{"compound": "Al2SiS", "space_group": "I-42d", "method": "r2SCAN", "crystal density [g/cm3]": 2.19, "ΔE vs. competing phases [meV atom⁻¹]": 77, "cohesive energy of the solid [eV/atom]": 4.14}
{"compound": "Cr1 F9 Ti2", "space_group": "C2, no. 5", "method": "r²SCAN+U", "crystal density [g/cm3]": 2.98, "ΔE vs. competing phases [meV atom⁻¹]": 13}
{"compound": "Ca1 Rh3 Sn2", "space_group": "P6/mmm, no. 191", "method": "r2SCAN", "crystal density [g/cm3]": 8.22, "cohesive energy of the solid [eV/atom]": 4.73, "total density of states (TDOS) at EF [per eV per atom]": 0.41}
{"compound": "Br6 K1 Na2 Y1", "space_group": "R3, no. 146", "method": "r²SCAN+rVV10", "crystal density [g/cm3]": 3.37, "ΔE vs. competing phases [meV atom⁻¹]": 26, "cohesive energy of the solid [eV/atom]": 3.61}
{"compound": "Ba1 Co1 H2 Sb1", "space_group": "P63/mmc, no. 194", "method": "r2SCAN", "crystal density [g/cm3]": 6.18, "ΔE vs. competing phases [meV atom⁻¹]": 96, "cohesive energy of the solid [eV/atom]": 3.24, "total density of states (TDOS) at EF [per eV per atom]": 0.35}
{"compound": "ordered Fe3Ge0.5Si0.5", "space_group": "P4/mmm, no. 123", "method": "OFR2", "crystal density [g/cm3]": 8.27, "total density of states (TDOS) at EF [per eV per atom]": 0.67}
{"compound": "Cl2 O6 Se2 Sr3", "space_group": "C2, no. 5", "method": "r2SCAN", "crystal density [g/cm3]": 4.00, "ΔE vs. competing phases [meV atom⁻¹]": -27, "cohesive energy of the solid [eV/atom]": 4.58}
{"compound": "Y5Sb4", "space_group": "I4/m", "method": "r2SCAN", "crystal density [g/cm3]": 5.39, "ΔE vs. competing phases [meV atom⁻¹]": 119, "cohesive energy of the solid [eV/atom]": 4.57, "total density of states (TDOS) at EF [per eV per atom]": 0.32}
{"compound": "halite (sodium chloride)", "method": "r2SCAN", "crystal density [g/cm3]": 2.20, "ΔE vs. competing phases [meV atom⁻¹]": -505, "cohesive energy of the solid [eV/atom]": 3.28, "expt.": "density = 2.2 g/cm³ (rocksalt, 298 K), cohesive energy = 640 kJ/mol, or 3.32 eV per atom (enthalpy of atomization)"}
{"compound": "PbSe3", "space_group": "P21/m", "method": "r²SCAN+rVV10", "crystal density [g/cm3]": 6.25, "ΔE vs. competing phases [meV atom⁻¹]": 93, "cohesive energy of the solid [eV/atom]": 3.04}
{"compound": "ordered Hf0.2Zr0.8N", "space_group": "I4/m, no. 87", "method": "r2SCAN", "crystal density [g/cm3]": 8.51, "ΔE vs. competing phases [meV atom⁻¹]": 30, "cohesive energy of the solid [eV/atom]": 7.24, "total density of states (TDOS) at EF [per eV per atom]": 0.32}
{"compound": "Ge1 In2 S1", "space_group": "I-42d, no. 122", "method": "r²SCAN+rVV10", "crystal density [g/cm3]": 5.07, "ΔE vs. competing phases [meV atom⁻¹]": 33, "cohesive energy of the solid [eV/atom]": 3.43}
{"compound": "Li3 O6 Sb1 Zn2", "space_group": "C2/m, no. 12", "method": "r2SCAN", "crystal density [g/cm3]": 5.32, "ΔE vs. competing phases [meV atom⁻¹]": 13, "cohesive energy of the solid [eV/atom]": 4.15}
{"compound": "O5 Ti2 V1", "space_group": "Cm, no. 8", "method": "r²SCAN+U", "crystal density [g/cm3]": 4.05}
{"compound": "As1 Te2 Ti2", "space_group": "R-3m, no. 166", "method": "r²SCAN+rVV10", "crystal density [g/cm3]": 6.14, "ΔE vs. competing phases [meV atom⁻¹]": -4, "cohesive energy of the solid [eV/atom]": 4.52, "total density of states (TDOS) at EF [per eV per atom]": 0.45}
{"compound": "Al2 Ge1 S6 Sn1", "space_group": "Fdd2, no. 43", "method": "r²SCAN+rVV10", "crystal density [g/cm3]": 3.10, "ΔE vs. competing phases [meV atom⁻¹]": 47, "cohesive energy of the solid [eV/atom]": 4.16}
{"compound": "Sc3 Sn1", "space_group": "P63/mmc, no. 194", "method": "r2SCAN", "crystal density [g/cm3]": 4.62, "ΔE vs. competing phases [meV atom⁻¹]": -8, "cohesive energy of the solid [eV/atom]": 4.33, "total density of states (TDOS) at EF [per eV per atom]": 0.48}
{"compound": "cubic spinel zinc gallate", "method": "r2SCAN", "crystal density [g/cm3]": 6.18, "ΔE vs. competing phases [meV atom⁻¹]": -54, "cohesive energy of the solid [eV/atom]": 4.66, "expt.": "density = 6.1544 g/cm³"}
{"compound": "yttrium oxyhydroxide", "space_group": "P21/m, no. 11", "method": "r²SCAN+rVV10", "crystal density [g/cm3]": 4.63, "ΔE vs. competing phases [meV atom⁻¹]": -26, "cohesive energy of the solid [eV/atom]": 6.01}
{"compound": "AlSiS", "space_group": "Cmcm", "method": "r2SCAN", "crystal density [g/cm3]": 1.68, "ΔE vs. competing phases [meV atom⁻¹]": 114, "cohesive energy of the solid [eV/atom]": 4.31}
{"compound": "orthorhombic cadmium diphosphide", "method": "r2SCAN", "crystal density [g/cm3]": 4.13, "ΔE vs. competing phases [meV atom⁻¹]": -45, "cohesive energy of the solid [eV/atom]": 2.82, "expt.": "density = 4.19 g/cm³ (α, single crystal, directly measured density)"}
{"compound": "Co1 Fe5 Ga2", "space_group": "P-4m2, no. 115", "method": "revTPSS", "crystal density [g/cm3]": 8.72, "total density of states (TDOS) at EF [per eV per atom]": 0.71}
{"compound": "molybdenum iron boride", "space_group": "P4/mbm, no. 127", "method": "r2SCAN", "crystal density [g/cm3]": 8.50, "ΔE vs. competing phases [meV atom⁻¹]": -32, "cohesive energy of the solid [eV/atom]": 6.11, "total density of states (TDOS) at EF [per eV per atom]": 0.38, "expt.": "density = 8.441 g/cm³"}
{"compound": "Nb5Cu4Si4", "space_group": "I4/m", "method": "r2SCAN", "crystal density [g/cm3]": 7.42, "ΔE vs. competing phases [meV atom⁻¹]": -13, "cohesive energy of the solid [eV/atom]": 5.65, "total density of states (TDOS) at EF [per eV per atom]": 0.28}